Compound, Symmetry, Case, Functional, Remark, Result, measured
ordered Sc0.5In0.5N, Pmm2, 3 + 3 superlattice, r2SCAN, -, density 5.170 g/cm³; average nearest-neighbor distance 2.124 Å; lattice parameter a 3.505 Å; lattice constant b 10.44 Å; c 4.943 Å; mean interatomic distance between indium and its 4 nearest neighbouring atoms 2.166 Å, -
AgCuCdSnS4, I-4, -, PBEsol, -, ΔH_f -0.38 eV per atom, -
KBaSb, P6_3/mmc, -, LMBJ, -, conduction-band effective mass 0.39 mₑ, -
Mg4Ag6InHg, P2_1/m, 2 + 2 superlattice, HSE06, doubtful: it includes the strain energy of another functional's geometry, ΔH_f -0.19 eV per atom, -
Cr2Ru5Rh5, Pmmm, 1 + 1 superlattice, PBEsol, -, cell volume per atom 13.1 Å³/atom, -
CaCuAuSn2, P2/m, 1 + 1 superlattice, r²SCAN+D3(BJ), -, cell volume per atom 22.4 Å³/atom, -
CrB-type VB, Cmcm, -, LDA, -, calculated energy band gap 0.00 eV, "band gap 0 eV (metallic, no gap)"
MoRuSi, Pnma, -, LDA, doubtful: it includes the strain energy of another functional's geometry, ΔH_f -0.41 eV per atom, -
SrCaVO3, P2/c, 2 + 2 superlattice, r2SCAN, not the ground state; doubtful, hole eff. mass (directional harmonic avg.) 9.149 mₑ, -
ordered Zr0.5Ti0.5MnCoGa, P-4m2, 2 + 2 superlattice, r2SCAN, doubtful, net magnetic moment μ 1.05 μB/atom, -
NbCoNi4, F-43m, -, r2SCAN, -, density 9.101 g/cm³; average nearest-neighbor distance 2.443 Å; lattice parameter a 6.559 Å; mean interatomic distance between cobalt and its 16 nearest neighbouring atoms 2.748 Å, -
InGaBiAs, Pmm2, 3 + 3 superlattice, PET-MAD-S 1.6 (machine-learned potential), -, cell volume per atom 30.1 Å³/atom, -
ScNbC2, P63/mmc, -, optPBE-vdW, -, mean density of states in a window of roughly ±0.4 eV centred on E_F 0.277 states/eV per atom, -
BaPtGaGe2, I4mm, -, r2SCAN, -, ΔH_f -0.70 eV per atom, -
Ta4VWMn2, P4/mmm, 2 + 2 superlattice, r2SCAN, -, ΔH_f -0.05 eV per atom, -
Pd2NiPtSi2, P-4m2, 1 + 1 superlattice, r²SCAN+rVV10, -, ΔH_f -0.67 eV per atom, -